Computed values

At the r2SCAN meta-GGA level, ScGe2 in Cmcm (no spin) shows an average volume per atom of 18.4 Å3/atom. According to r²SCAN+rVV10, Ag2SnTe3 in #12 has a calculated E_g of 0.00 eV. Experiment gives Ag2SnTe3 (phase not stated) a band gap of 0.08 eV (electrical). According to r²SCAN+U, murdochite (PbCu6O8) has a net moment per magnetic atom from an unconstrained noncollinear calculation of 0.00 μB. At the r2SCAN meta-GGA level, VBeSi4 in #140 shows a theoretical density of 3.43 g/cm³, an E_hull (compound itself excluded from the hull) of 337 meV/atom, an atomisation energy per atom of 4.42 eV per atom and an electronic density of states at the Fermi level N(E_F) of 0.37 per eV per atom.